DFT results

Pb5GeO8 in P-1, (001) plane strained biaxially by -1% by hybrid DFT (HSE06) -> computed bandgap 3.34 eV
zirconium molybdate (ZrMo2O8) in C2/m by DFT (r2SCAN) -> computed bandgap 3.33 eV